harmonic transition-state theory on r²SCAN+rVV10//rev-vdW-DF2 run on MoO2(NH2)Cl2(ad) → MoO2(NH)Cl2(ad) + H(ad) on β-Mo2N(001) (Mo/N-terminated) (remark: the same calculation in rev-vdW-DF2 missed its lab check on barriers) finished: log10 of the forward rate constant in s⁻¹ (200 °C) = -3.6, log10 of the forward rate constant in s⁻¹ (300 °C) = -0.6, log10 of the forward rate constant in s⁻¹ (400 °C) = 1.5, log10 of the backward rate constant in s⁻¹ (300 °C, per site at unit coverages) = 2.2
PBE0-D3(BJ) run on gaseous [LiMe]2 finished: Li-C distance (centre to ligand) = 2.087 Å, intrinsic atomic orbital charge on the central Li = 0.84 e, Bader charge on the central Li = 0.89 e, distance between the two central atoms = 2.156 Å